Computed values

1. C20H22N4O6 (P-1, #2): r²SCAN+rVV10 mean Bader basin volume (C) 9.7 Å³, mean Bader basin volume (H) 5.8 Å³, mean Bader basin volume (O) 16.6 Å³, mean Bader basin volume (N) 10.6 Å³
2. Mn3Rh4Sb (manganese rhodium antimonide) (I4/mmm, #139): r2SCAN formation energy -0.53 eV per atom
3. Am2Hf2O7 (americium hafnium oxide) (Fd-3m, #227): r2SCAN effective density of valence states at 300 K 5.9e+20 per cm³, distance to the next valence band of its spin 0.00 eV, distance to the valence top of the other spin 2.18 eV
4. YRh6In5 intermetallic (Cmmm, #65): r2SCAN formation energy -0.62 eV per atom
5. La6Co2Au intermetallic (Immm, #71): r2SCAN density 7.57 g/cm³
6. Cu2AgZn intermetallic (Cmcm, #63): r2SCAN mean interband ε2 from 800 to 2500 nm 20
7. Cd2MnSe3 (cadmium manganese selenide) (Cc, #9): r²SCAN+rVV10 volume 27.1 Å³ per atom
8. CsRb3Mg2Sn2 intermetallic (Pm, #6): r2SCAN distance to the next valence band 0.19 eV